Q: What does transition-state theory on HSE06-D3(BJ)//r2SCAN+rVV10 give for the reaction [C4H10O3P]* + Ru(chd)(CO)3 → [C4H10O3P]Ru(chd)(CO)2* + CO (Ru(chd)(CO)3 = tricarbonyl(1,3-cyclohexadiene)ruthenium) at a full inhibitor layer of butylphosphonic acid (bound by BuPO3H2 + OH* → PC4H10O3* + H2O; 3.4 per nm²) on a-SiO2 with a surface OH coverage of 4.1 per nm² (lateral cell area 1.45 nm², under 10 Pa of gas) (remark: not checked against measurements; from a constrained structure, not a true saddle; one patch of a glass that a learned potential made; the slab has a lower form; with estimated vibrations)?
A: The log10 of the net turnover frequency in s⁻¹ at 150 °C, neglecting competing reactions is -14.8, the log10 of the net turnover frequency in s⁻¹ at 250 °C, neglecting competing reactions is -12.0 and the log10 of the net turnover frequency in s⁻¹ at 350 °C, neglecting competing reactions is -10.1.

Task: estimate the transition-state theory on HSE06-D3(BJ)//r2SCAN+rVV10 result for the reaction N-H* + Ru(EtCp)2 → N-Ru(EtCp)* + EtCpH (Ru(EtCp)2 = bis(ethylcyclopentadienyl)ruthenium) at a full inhibitor layer of dichlorodimethylsilane (bound by SiMe2Cl2 + H* → SiC2H6Cl* + HCl; 2.6 per nm²), less one molecule per cell, on NH2/NH-terminated amorphous Si3N4 (4.3 NH2/nm², 4.3 NH/nm²) (lateral cell area 1.16 nm², under 10 Pa of gas) (remark: not checked against measurements; its edge-sharing tetrahedra may be unusually reactive; one patch of a glass that a learned potential made; the slab has a lower form; with estimated vibrations).
Answer: log10 of the net turnover frequency in s⁻¹ at 150 °C, neglecting competing reactions -24.8, log10 of the net turnover frequency in s⁻¹ at 250 °C, neglecting competing reactions -20.3 and log10 of the net turnover frequency in s⁻¹ at 350 °C, neglecting competing reactions -17.3